Within DFT (PBEsol), P42/nmc tetragonal ZrO₂ containing 6.25% germanium and 6.25% titanium on the metal sites (stress-free, one quasi-random Zr28Ge2Ti2O64 cell) (remark: the same calculation in r2SCAN+rVV10 missed its lab check; the polar phase is strongly distorted) is found to have an energy relative to the polar Pca21 phase of -13.3 meV per formula unit. An In atom (neighbours O at 2.09, 2.13, 2.20 and 2.36 Å; H at 2.02 Å; nearest metal Ga at 3.01 Å; 1.76 Å from the defect) with the most spin in its sphere at an O vacancy holding one H (charge 0; as H on metal; the missing O was bonded to 3 In; nearest metals In at 1.8 Å, In at 2.0 Å, In at 2.2 Å, Zn at 3.1 Å and Zn at 3.3 Å) in amorphous InGaZnO4 of low density (4.75 g/cm³) was studied in LAK on r2SCAN geometries (remark: not checked against measurements; a learned potential made the glass; it may ionize in a larger cell; the isotropic part lacks core polarization; this form is never the stable one in HSE06), where its isotropic ¹¹⁵In hyperfine coupling equals 2547 MHz, its principal ¹¹⁵In hyperfine value (smallest in size) equals 2480 MHz, its principal ¹¹⁵In hyperfine value (middle in size) equals 2483 MHz and its principal ¹¹⁵In hyperfine value (largest in size) equals 2678 MHz. One NH3 molecule in BSG (Si₃₀B₈O₇₂, B:Si = 4:15) (at one cell's bottleneck, in a ring of 7 Si, 1 B and 8 O atoms, centred 2.19 Å from the nearest atom of the undisturbed glass, closest contact H to O 2.04 Å) was studied in PBE0-D3(BJ) on r2SCAN+rVV10 geometries (remark: not checked against measurements; the glass is a bond-switching model; a lower path may be missing), where its barrier to permeation (highest point of the easiest path through the glass, relative to the free gas) equals 0.88 eV and its barrier to diffusion (highest point of the easiest path through the glass, relative to the lowest site) equals 1.95 eV. Those unreacted O-H bonds that were held in place (3 per cell) around the step O-SiMe3* + AlMe3 → O-AlMe2* + SiMe4 (earlier: SiMe3(NMe2) binds at O-H and loses NMe2 as HNMe2) on α-cristobalite SiO2(101) with 4.9 single silanols per nm² (1.6 nm² cell) was studied in finite-field PBEsol (remark: not checked against measurements; each bond is taken as a local mode), where its summed infrared intensity of their stretches (before the step, field normal to the surface) equals 24 km/mol. Within transition-state theory on r2SCAN+rVV10, the reaction H(g) + CH3* → CH4(g) (abstraction by a radical) at a surface C atom at a step's edge on bilayer-stepped 4H-SiC(0001), otherwise H-saturated (a neighbouring C bears H, 2.62 nm² cell) (remark: this method missed its lab check on barriers) is found to have a log10 of the rate of crossing the barrier in s⁻¹ (from the gas at 1 Torr, per free site, 1100 °C) of 2.3, a log10 of the rate of crossing the barrier in s⁻¹ (from the gas at 1 Torr, per free site, 1350 °C) of 2.8 and a log10 of the rate of crossing the barrier in s⁻¹ (from the gas at 1 Torr, per free site, 1600 °C) of 3.1. Within PBEsol ΔSCF on r2SCAN+rVV10 geometries, a surface F atom (bonded to 2 Hf; 0.3 Å below the adsorbate-free surface's top heavy atom; one of 3 alike) beside intact adsorbed Ta(NMe2)5 on F-terminated m-HfO₂(1̄11) (18.3 F nm⁻²) (coverage 0.76 per nm²) (remark: its lab check passed, but had no case like this; the surface is metastable, as it has a lower form; a bond of the surface opens) is found to have a core-level F 1s binding energy (from the vacuum level of the adsorbate-free surface, calibrated to one measured line) of 692.29 eV. Within HSE06 hybrid DFT, a pair made of an aluminum-site vacancy and nitrogen replacing oxygen (VAl–NO) in θ-aluminum(III) oxide (charge +1, spin 1/2, on the Al site with 4 O at a mean 1.77 Å and the O site with 3 Al at a mean 1.83 Å, about C1 symmetry, nucleus: O with 3 Al at 1.76 to 1.89 Å, 2.48 Å from the atom with the most spin) is found to have a principal ¹⁷O hyperfine value (smallest in size) of -2.91 MHz, a principal ¹⁷O hyperfine value (middle in size) of -3.02 MHz, a principal ¹⁷O hyperfine value (largest in size) of -8.95 MHz and a core-polarization part of the isotropic ¹⁷O hyperfine coupling of 1.22 MHz. The band of the bend of OH bonded to Hf and Zr (mixed with the Hf-O stretch of O bonded to Hf and Zr; bend of OH bonded to Zr; the 2nd highest in wavenumber of 3 such; one mode per cell) at the reacting site after the step O-HfCl3* + H2O → O-HfCl2(OH)* + HCl (earlier: HfCl4 binds at O-H and loses Cl as HCl) on hydroxylated monoclinic ZrO2(-111), with 4.5 bridging OH per nm² (1.3 nm² cell) was studied in rev-vdW-DF2 (remark: such values missed their lab check in r2SCAN+rVV10; the product may have lower forms), where its harmonic wavenumber equals 720 cm-1. Within r2SCAN meta-GGA, aluminum at an interstitial site (Alᵢ) in bixbyite lanthanum sesquioxide (remark: this charge state isn't settled) is found to have a Bader charge of the Al atom (defect charge +3) of 2.54 e and a Bader charge of the Al atom (defect charge +1) of 1.44 e. An O atom (bonded to 3 In; 2.91 Å from the defect) at an O vacancy with one H 3.1 Å away (charge -1; as H on metal; the missing O was bonded to 3 In; the metals nearest to the vacant site are In at 1.5 Å, In at 2.1 Å, In at 2.4 Å, Zn at 2.4 Å and In at 3.6 Å) in amorphous ternary oxide containing indium and zinc in a mole ratio of 2 to 1 was studied in r2SCAN meta-GGA (remark: not checked against measurements; a learned potential made the glass; it may ionize in a larger cell; metals trap two of the electrons, and in HSE06 such forms are almost never as stable as charge +1; includes a lasting rearrangement of the glass; without the cell's charged background, about 0.2 eV higher per unit of positive charge; with the core hole its sign may differ), where its initial-state O 1s binding-energy shift (relative to its element's mean in the defect-free film) equals -0.47 eV and its initial-state O 1s binding-energy shift (relative to the same atom without the defect) equals -0.05 eV. Within r2SCAN ΔSCF, a C atom (bonded to 6 Ti at 2.02 to 2.10 Å; 2.9 Å from the defect's centre; 2.0 Å into the electrode from the electrode's other outer plane) at interstitial H (4.1 Å into the electrode from the electrode's outer plane) in a stack of monoclinic HfO2(001) between Ti3AlC(001) electrodes (remark: atoms' shifts narrowly missed their lab check; one small model of the interface; the stack's own moments are left out) is found to have a core-level C 1s binding energy (from the Fermi level, calibrated to one measured line) of 282.03 eV and a core-level C 1s binding-energy shift (relative to the mean line inside the electrode without the defect) of 0.04 eV. Within binary-encounter-Bethe (BEB) theory on G0W0 levels//ωB97X-D3(BJ), gaseous Ti(OMe)2 (name: dimethoxotitanium) (remark: not checked against measurements) is found to have a total electron-impact ionization cross section at 8 eV of 0.203 Å², a total electron-impact ionization cross section at 10 eV of 0.563 Å², a total electron-impact ionization cross section at 12 eV of 1.40 Å², a total electron-impact ionization cross section at 15 eV of 2.81 Å², a total electron-impact ionization cross section at 20 eV of 5.80 Å² and a total electron-impact ionization cross section at 30 eV of 9.95 Å². the Rh(CH₂CHCH₂)₃/purge/Si₂H₆/purge sequence for thermal RhSi ALD on MnP-structured RhSi(011) with Si termination (cell axes b < a < c) (doses: 10 Pa for 2 s then 100 Pa for 10 s, with 5 s purges) was studied in a mean-field microkinetic model on RPBE//rev-vdW-DF2 (worse than guessing on published processes) (remark: this model missed its lab check; depends on steps whose barriers are unknown; growth from the precursor alone may be false; the precursor already loosens a ligand as it lands; the model has no sink for the precursor's carbon, so any that stays limits growth; self-limited growth; the deposit may be partly another silicide or the metal), where its net Si growth per cycle (200 °C) equals 0.52 atoms/nm². Within r2SCAN with half a core hole, an O atom (neighbours Ga at 1.82 Å (which has 4 O), Ga at 1.86 Å (4 O), In at 2.18 Å (5 O)) in amorphous phase of In-Ga-Zn-O with 1:2:1 cation stoichiometry (defect-free, quenched sample 5, 1 eV broadening, energy scale calibrated to ZnO's measured peak) (remark: not checked against measurements; a learned potential made the glass) is found to have a peak cross-section of the O K-edge absorption (1st of 2 peaks) of 1.38 Mb and a peak cross-section of the O K-edge absorption (2nd of 2 peaks) of 0.58 Mb. A Ga atom (bonded to 5 O; 3.03 Å from the defect) at interstitial H (charge -1; as a hydroxyl; nearest metals Zn at 2.6 Å, Zn at 2.7 Å, In at 2.7 Å, Ga at 3.0 Å and Zn at 3.2 Å) in amorphous phase of In-Ga-Zn-O with 2:1:2 cation stoichiometry was studied in LAK on r2SCAN geometries (remark: such values missed their lab check; a learned potential made the glass; it may ionize in a larger cell; metals trap two of the electrons, and in HSE06 such forms are almost never as stable as charge +1; includes a lasting rearrangement of the glass), where its quadrupole coupling C_Q of ⁷¹Ga equals -12.3 MHz. a SnSSe (S-Sn-Se from the bottom) on SnS₂ bilayer sliding from AbC AbC to AbC BcA stacking (sites lettered from the bottom, anions in capitals, strained to a common lattice) was studied in DFT-LDA (remark: not checked against measurements; the LDA lacks long-range dispersion), where its interlayer binding energy (in AbC AbC stacking) equals 11.67 meV/Å². Within HSE06-D3(BJ)//r2SCAN+rVV10, the reaction Al* + PEt3(g) → Al(PEt3)* at a top Al atom (originally bonded to 5 F) on five-coordinate site of α-AlF₃(011̄2) (1.92 nm² cell) (remark: not checked against measurements) is found to have a reaction energy of the ligand's uptake of -2.02 eV. Within r2SCAN ΔSCF on r2SCAN+rVV10 geometries, a C atom (in C2H5Ga; bonded to 2 H, C and Ga) of reacted GaEt3 (split into C2H5Ga (on Ir) and 2 × C2H5 (on Ir)) on adsorbate-free Ir(111) (coverage 0.98 per nm²) (remark: its lab check passed, but had no case like this; other products may be lower) is found to have a core-level C 1s binding energy (from the Fermi level, calibrated to one measured line) of 283.65 eV. Rhodium at an interstitial site (Rhᵢ) in beta-trisilicon tetranitride (charge 0, spin 1/2, about C1 symmetry, nucleus: Si with 4 N at 1.74 to 1.76 Å, 2.52 Å from the atom with the most spin) was studied in r2SCAN on HSE06 geometries, where its net spin on the atom (in its Voronoi cell) equals -0.009 electrons. A Ga atom (bonded to 5 O; 3.76 Å from the defect) at an O vacancy holding one H (charge -1; as H on metal; the missing O was bonded to 3 Ga; nearest metals Ga at 1.7 Å, Ga at 1.8 Å, Ga at 2.2 Å, In at 3.2 Å and Ga at 3.4 Å) in amorphous ternary oxide containing indium and gallium in a mole ratio of 1 to 5 was studied in r2SCAN meta-GGA (remark: not checked against measurements; a learned potential made the glass; metals trap two of the electrons, and in HSE06 such forms are almost never as stable as charge +1; without the cell's charged background, about 0.2 eV higher per unit of positive charge; with the core hole its sign may differ), where its initial-state Ga 1s binding-energy shift (relative to its element's mean in the defect-free film) equals -0.31 eV and its initial-state Ga 1s binding-energy shift (relative to the same atom without the defect) equals -0.09 eV. self-trapped holes (a peroxide at charge +2) in amorphous Ga-Zn oxide (Ga:Zn = 2:1) (mean over sites at the top of the valence band, Fermi level at the conduction band minimum, against the perfect film) was studied in r2SCAN meta-GGA (remark: a learned potential made the glass; not checked against measurements, and a related check on crystals missed), where its formation energy (charge +2) equals 4.27 eV. InNi₂Lu₂ (Cmmm, #65) (averaged over orientations, single crystal with fully diffuse surfaces, with the a axis shorter than b) was studied in RPBE + a Boltzmann size-effect model (remark: not checked against measurements; its bulk resistivity comes from a calculation that missed its lab check), where its thin-film resistivity at 295 K (5 nm thick) equals 37.0 μΩ cm, its thin-film resistivity at 295 K (10 nm thick) equals 27.9 μΩ cm, its thin-film resistivity at 295 K (20 nm thick) equals 23.2 μΩ cm and its thin-film resistivity at 295 K (50 nm thick) equals 20.5 μΩ cm. A pair made of scandium replacing gallium and boron replacing gallium (ScGa–BGa) in hexagonal gallium mononitride (charge +1, Cs symmetry, local vibrational mode: the 2nd highest of 8) was studied in HSE06 at r2SCAN's lattice, where its harmonic wavenumber equals 964 cm-1. Within HSE06 ΔSCF on r2SCAN geometries, a pair made of antisite phosphorus on the indium sublattice and carbon replacing phosphorus (PIn–CP) in ZB indium monophosphide (charge +1, atom: C with 1 P at 1.78 Å and 3 In at 2.36 Å, part of the defect) (remark: such values missed their lab check; one k-point can split like atoms by about 0.3 eV) is found to have a core-level C 1s binding-energy shift (relative to C on P's site at charge -1) of 1.33 eV.